First-principles data

Crystal  Case  Theory  Remark  Stable charge across the gap of amorphous In3GaZn2O8 [e]
In-on-Hf substitutional defect near the amorphous HfO₂/amorphous In₃GaZn₂O₈ heterointerface  interface 1, depth 2.1 Å into a-HfO₂, 8 oxygen neighbors  TASK  one site in one model; shallow levels aren't counted  -1